When manganese incorporated on the copper sublattice in tetragonal Cu2GaAlTe4 (I-42m, No. 121) (on 1 of 8 sublattice sites) is calculated with r2SCAN+rVV10 (remark: doubtful: the moment doesn't fit the electron count, so bands are partly filled on this k-mesh), the net spin moment of the cell is 4.75 μB and the largest spin moment on one atom is 4.389 μB.
When zinc incorporated on the copper sublattice in cubic Rh2CuSi (Fm-3m, No. 225) (on 1 of 8 sublattice sites) is calculated with optB88-vdW (remark: doubtful: it includes the strain energy of another functional's geometry), the substitution energy is -0.70 eV.
When In5GaNP4As (R3) is calculated with hybrid DFT (HSE06), the mean electron effective mass is 0.07 m_e.
We ran DFT (r2SCAN) on tetragonal Y4PtIn3 (P4/mmm, No. 123) and found that its formation energy is -0.80 eV/atom.
When rhodium incorporated on the silver sublattice in chalcopyrite AgInTe2 (on 1 of 10 sublattice sites) is calculated with DFT (PBEsol) (remark: doubtful), the substitution energy is 1.12 eV.
When a neutral vacancy on the nickel sublattice (4-fold site) in monoclinic NiSiO3 (C2/c, No. 15) (40-atom host supercell) is calculated with hybrid DFT (HSE06), the calculated widest gap near the Fermi level is 1.557 eV, the calculated gap between filled and empty levels is 1.557 eV and the largest spin moment on one atom is 2.116 μB.
We ran mTASK on Na4Se3S (P3m1) and found that its mean electron effective mass is 0.58 m_e.
When the (100) surface of ScIn2AlN4 (I-4) (12.0 Å film) is calculated with DFT (r2SCAN), the ionization energy is 5.36 eV.
When orthorhombic Ag2CdGeS4 (Pmn21, No. 31) is calculated with PET-OMAD-S (machine-learned potential), the formation energy is -0.35 eV/atom.
When the (11-20) surface plane of rhombohedral Sb4Te3 (R-3m, No. 166) (slab thickness = 4.3 Å) is calculated with hybrid DFT (HSE06), the calculated band gap is 0.00 eV.
We ran r2SCAN+SOC on trigonal InSnBi (P3m1, No. 156) (remark: doubtful: it includes the strain energy of another functional's geometry) and found that its formation energy is 0.17 eV/atom.
When the (110) surface of Gd2AgZn (P4/mmm) (7.6 Å film) is calculated with DFT (r2SCAN), the net magnetic moment is 3.94 μB/atom.
When BaCuCrTeS2 (P21/m) is calculated with DFT (r2SCAN), the density is 5.213 g/cm³, the mean distance to the nearest neighbour is 2.554 Å, the lattice constant a is 8.688 Å, the lattice constant b is 3.940 Å, the lattice constant c is 8.709 Å and the β of the conventional cell is 108.2 °.
When the (010) surface plane of orthorhombic Ag2Se (Pnma, No. 62) (slab thickness = 7.2 Å) is calculated with HISS+SOC, the calculated band gap is 0.95 eV. When bulk Ag2Se (P212121) is measured, the band gap is 0.08 eV (293 K).
We ran TASK on potassium incorporated on the strontium sublattice in cubic perovskite SrSiO3 (on 1 of 8 sublattice sites) and found that its calculated widest gap near the Fermi level is 5.285 eV and its calculated gap between filled and empty levels is 0.000 eV.
When selenium incorporated on the oxygen sublattice (2-fold site) in trigonal Rb3NaW2O8 (P-3m1, No. 164) (on 1 of 24 sublattice sites) is calculated with hybrid DFT (HSE06) (remark: doubtful: it includes the strain energy of another functional's geometry), the substitution energy is 2.72 eV.